First-principles data

* LiBeAs [P63mc], (11-20) surface, 7.7 Å film: PBEsol+D3(BJ) (remark: doubtful: it includes the strain energy of another functional's geometry) surface energy γ 1.46 J/m2